{"formula": "Pd2Si", "sg": "Fm-3m, cubic", "xc": "MACE-MPA-0 (machine-learned potential)", "bulk modulus B [GPa]": 137}
{"formula": "CsCl-type GaRu", "xc": "DFT-r2SCAN", "bulk modulus B [GPa]": 227}
{"formula": "BaPb3Se4", "sg": "Pm-3m", "xc": "DFT-PBE", "bulk modulus B [GPa]": 43}
{"formula": "NiIr3", "sg": "P4/mmm", "xc": "DFT-PBEsol", "bulk modulus B [GPa]": 341}
{"formula": "BaGaGeH", "sg": "P3m1", "xc": "PET-OMAD-S (machine-learned potential)", "bulk modulus B [GPa]": 45}
{"formula": "ZnO", "sg": "F-43m, cubic", "xc": "DFT-PBEsol", "bulk modulus B [GPa]": 145, "experiment": "ZnO (wurtzite, P63mc): bulk modulus 143 GPa"}
{"formula": "CuRh3", "sg": "Pm-3m", "xc": "DFT-PBE", "bulk modulus B [GPa]": 217}
{"formula": "L10 GaTi", "xc": "DFT-PBEsol", "bulk modulus B [GPa]": 128}